DFT results

Within r2SCAN meta-GGA, Li3Ti4O8 (space group R-3m) is found to have a plasmonic FOM (−Re ε/Im ε) at 555 nm of 0.00 and a spectral reflectance at 555 nm of 10 %.